Calculated properties

crystal, symmetry, system, method, result
tolovkite (IrSbS), P213, "(001) surface, 15.1 Å film", r2SCAN+rVV10, E_vac − E_CBM 4.56 eV
Zr2TiIr2RhIn3, Amm2, -, PET-MAD-S 1.6 (machine-learned potential), V/N 18.2 Å³/atom